DFT results

Formula	Symmetry	System	experiment	Method	Remark	Result
Bi₅HfLa₃	#193	-	-	r2SCAN+rVV10	-	formation energy of the most stable exchange antisite pair 2.68 eV
BaNb₇O₉	#123	-	-	GGA-PBEsol	-	shear modulus μ 131 GPa; Young's modulus E 327 GPa
La₃Sn	#221	-	-	r2SCAN meta-GGA	-	shear modulus μ 25 GPa; Young's modulus E 62 GPa
Ni8Si2P	C2/m	(40-1) surface, no spin	-	r2SCAN meta-GGA	-	γ_surf 1.93 J/m^2
LuInO3	Pba2	no spin	-	HSE06 hybrid DFT	-	mean atomic volume 13.6 Å³/atom
MgHgS2	P-4m2	-	-	DD-RSH-CAM with spin-orbit coupling	-	calculated excess of the smallest direct bandgap over the fundamental bandgap at the DD-RSH-CAM level 0.00 eV
Zr4Pd2O	Fd-3m	(211) surface	-	GGA-PBEsol	-	γ_surf 1.94 J/m^2
TbBi2O4Cl	P4/mmm	-	-	r2SCAN+D4	4f moments left out	net magnetic moment μ 0.00 μB/atom
InLa₃Te₆	#58	(210) face	-	r2SCAN meta-GGA	perhaps lowered by a distortion	γ_surf 0.55 J/m^2
zincblende gallium mononitride	-	-	GaN (P63mc): formation enthalpy -0.817 eV/atom (N2 equilibrium pressure)	r2SCAN+rVV10	-	ΔE_f -0.71 eV atom⁻¹
NiO₆Si₂Zn	#15	-	-	HSE06 hybrid DFT	-	mean atomic volume 10.9 Å³/atom
Ba₅O₆Y	#12	(131) face	-	r2SCAN meta-GGA	-	workfunction 2.65 eV
Ag₃BaSi	#129	(201) face	-	r2SCAN meta-GGA	-	adsorption energy of intact N₂ (r²SCAN) -0.18 eV
O₆Sc₃Zr	#11	-	-	r2SCAN+rVV10	-	B_0 205 GPa
BrCa₂Co₂	#194	(0001) face	-	RPBE	-	H adsorption energy (RPBE) -0.24 eV; S adsorption energy (RPBE) -1.326 eV; hydrogen adsorption energy minus sulfur adsorption energy calculated with the RPBE functional 1.08 eV
Gd2Mo4O15	P-1	-	-	r2SCAN meta-GGA	-	crystal density 4.88 g/cm³; energy relative to competing phases 0 meV/atom; crystal binding energy relative to isolated atoms 6.07 eV atom⁻¹